Computed values

Compound	Symmetry	Case	Method	Remark	VBM depth below vacuum [eV]
monoclinic Pb4SnSSe4	C2/m	(010) slab, 8.5 Å film	DFT-PBEsol	-	4.45
orthorhombic KCaClBr2	Cmcm	(100) slab, 8.4 Å film	DFT-PBEsol	-	6.00
monoclinic WMoS4	Pc	ultrathin sheet, 1 layer	r2SCAN+D3(BJ)	-	6.01
Zn3S2Te	Imm2	(100) surface, 9.9 Å film	r2SCAN+SOC	-	5.88
orthorhombic CaNi2O5	Pmmn	(100) slab, 8.9 Å film	DFT-HSE06	-	5.78
CsNaPo	P4/nmm	(100) surface, 10.7 Å film	DFT-HSE06	-	3.92
tetragonal AgSbS2	P4mm	(100) slab, 5.5 Å film	DFT-HSE06	-	5.78
trigonal AlGeTe3	P-31m	ultrathin sheet, 2 layers	rVV10	-	5.39
GeAs2	-	ultrathin sheet	DFT-r2SCAN	-	5.46
tetragonal MnCoSe2	P-4m2	ultrathin sheet, 2 layers	DFT-HSE06	doubtful	5.69
tetragonal Ca4InSb	P4/mmm	(101) slab, 4.3 Å film	r2SCAN+SOC	-	2.49
HfZrTi2S8	-	ultrathin sheet	DFT-r2SCAN	-	6.46
trigonal SrGeTeO6	P312	(11-20) slab, 5.1 Å film	DFT-PBEsol	-	6.08
Sb4STe5	-	ultrathin sheet	MGGAC	-	5.09
orthorhombic InAlN2	Pna21	(010) slab, 10.0 Å film	AM05	-	5.32
cubic BaSiF6	Fm-3m	(110) slab, 9.0 Å film	r2SCAN-L	-	7.10